LAK on r2SCAN geometries run on a-InZnO (In:Zn = 1:5), O atom (bonded to 4 Zn; 2.91 Å from the defect) at interstitial H (charge +1; as a hydroxyl; nearest metals Zn at 2.3 Å, Zn at 2.3 Å, Zn at 2.6 Å, Zn at 2.6 Å and Zn at 2.7 Å) (remark: such values missed their lab check; a learned potential made the glass) finished: electric quadrupole coupling constant C_Q of the O-17 nucleus = -2.65 MHz
hybrid DFT (HSE06) run on wurtzite AlN in P63mc, Li on Al's site next to Ti on Al's site, charge +1, spin 1, about C1 symmetry, nucleus: Ti with 4 N at 1.84 to 1.94 Å, part of the defect, 5.0 Å from the atom with the most spin (remark: not checked against measurements; the ground state is unsure; the sign means little, as η is near 1) finished: CQ(⁴⁷Ti) = 20.1 MHz, asymmetry parameter η = 1
r2SCAN+rVV10 in VASP run on SiH2(NHtBu)2 adsorbed on a free monolayer of WSe2, not dissociated, surface concentration 0.66E14 cm-2 (remark: not checked against measurements) finished: adsorption energy, defined as E(adsorbate/surface) − E(surface) − E(free adsorbate) = -0.65 eV
CCSD(T) with measured sublimation enthalpies run on reaction Ru(C6H6)(chd)(g) + 31/3 O3(g) → Ru(s) + 12 CO2(g) + 7 H2O(g), chd: 1,3-cyclohexadiene finished: enthalpy of reaction at 298 K = -84.89 eV
LAK ΔSCF on r2SCAN geometries run on amorphous In-Ga-Zn oxide (In:Ga:Zn = 1:1:2), Zn atom (with a share of the trapped electrons; neighbours O at 2.07, 2.12 and 2.15 Å; nearest metal Ga at 2.34 Å; 3.4 Å from the defect) at interstitial H (charge -1; as a hydroxyl; nearest metals Ga at 2.3 Å, Zn at 2.5 Å, Ga at 2.5 Å, Ga at 2.8 Å and Zn at 3.0 Å) (remark: not checked against measurements; a learned potential made the glass; metals trap two of the electrons, and in HSE06 such forms are almost never as stable as charge +1; includes a lasting rearrangement of the glass; without the cell's charged background, about 0.2 eV higher per unit of positive charge) finished: Zn 2p binding energy relative to the average for zinc in the defect-free film = 0.39 eV
rev-vdW-DF2 run on Si(100)-(2×1) with coadsorbed NH2 and H (one pair per dimer, all NH2 along one edge of the dimer row), band of the scissor of NH2 bonded to Si (4 modes per cell), 1.2 nm² surface cell (remark: not checked against measurements) finished: IIR per cell (E ⊥ surface) = 33 km/mol
hybrid DFT (HSE06) run on near-interface V_Si for HfO2/SiO2 on Si0.75Ge0.25(001) with the in-plane lattice constant of Si, 7.3 Å into the Si0.75Ge0.25 from interface 4, the lower (001) face of Si0.75Ge0.25 against SiO2, at a site bonded to 1 Ge + 3 Si, Fermi level at the VBM of Si0.75Ge0.25, against Si (remark: one site in one model; a nearby site is lower; a lower state of another sort isn't counted; includes a wider rearrangement of the stack; not converged with the cell's size; not checked against measurements) finished: formation energy of the -2 charge state = 4.48 eV
r2SCAN molecular dynamics run on copper (111) (clean starting surface, added nitrogen coverage 13.7 nm⁻²), recoil ejection of N from the surface, outward normal impulse on an outermost nitrogen atom bound to the surface via 4 copper neighbors, 0.66 nm² simulation cell at 0 K (remark: this method missed its lab check on differences between elements' cohesive energies; may be off, as the trajectory didn't conserve energy well; from the kinematics of one elastic head-on hit from behind, so not a sputtering threshold) finished: lowest helium-ion bombardment energy capable of producing the threshold recoil = 8.83 eV, lowest neon-ion bombardment energy capable of producing the threshold recoil = 6.31 eV, lowest argon-ion bombardment energy capable of producing the threshold recoil = 7.94 eV, lowest krypton-ion bombardment energy capable of producing the threshold recoil = 12.4 eV, lowest xenon-ion bombardment energy capable of producing the threshold recoil = 17.5 eV, incident e⁻ energy at the onset of ejection by direct momentum transfer = 37.6 keV
RPBE-D3//r2SCAN+rVV10 run on SiHCl3-adsorbed hydroxylated wurtzite ZnO(0001) slab with 5.6 bridging OH/nm², not dissociated, surface concentration 0.92E14 cm-2 (remark: not checked against measurements; the slab has an unscreened polarization field; at best metastable, as a reacted form is lower in r2SCAN+rVV10; a bond of the surface opens) finished: adsorption energy, defined as E(adsorbate/surface) − E(surface) − E(free adsorbate) = -1.52 eV
ωB97M-V/SMD//B3LYP-D4 run on hydrolysis of B-N in B(NH2)(OH)-NHB(NH2)2 (boron nitride cluster model) by H2O, H3PO4-assisted, in aqueous solution, 1 M etchant, 3 more waters treated explicitly, associative channel (remark: this method missed its lab check) finished: Gibbs free energy of the reactant complex relative to the separated reactants at 25 °C = 7.1 kJ/mol, free energy of intermediate 1 (adduct) at 25 °C with respect to the separated reactants = 0.7 kJ/mol, G(INT2, adduct) − G(separated reactants) at 25 °C = -16.7 kJ/mol, relative Gibbs energy of the third transition state (hydrogen transfer, 25 °C, separated reactants = 0) = 1.7 kJ/mol, ΔG(INT3, adduct) vs. separated reactants at 25 °C = -35.2 kJ/mol, ΔG(TS4) vs. separated reactants (B–N cleavage, 25 °C) = 0.3 kJ/mol
hybrid DFT (HSE06) run on diamond-cubic Ge, complex formed by a substitutional C dopant and a monovacancy, at the measured lattice, charge -2, spin 1, about Cs symmetry, nucleus: Ge with 4 Ge at 2.44 to 2.48 Å, 3.55 Å from the atom with the most spin, mean of 2 alike finished: N↑ − N↓ in the atom's Voronoi cell = 0.044 electrons, l = 0 projected spin population in the atom's PAW sphere = 0.005 electrons, PAW-sphere p spin population of the atom = 0.026 electrons, integrated d spin density inside the atomic PAW sphere = 0.001 electrons
PBEsol at r2SCAN's lattice run on 4H-SiC, complex formed by a C interstitial and a C interstitial, 4H polytype, charge +1, Cs symmetry, local vibrational mode: the highest of 4, shared by the defect's C and C finished: harmonic vibrational frequency = 1658 cm^-1